LDA gives the Ti₃N(101̄0) surface (R3̄c, #167) (slab thickness = 5.9 Å) an average DOS within approximately ±0.2 eV of the Fermi level of 1.101 states/eV per atom. r2SCAN+rVV10 predicts that the Nb₂CaSrO₆(100) surface (I4̄2m, #121) (slab thickness = 5.6 Å) has an average DOS within approximately ±0.2 eV of the Fermi level of 0.562 states/eV per atom.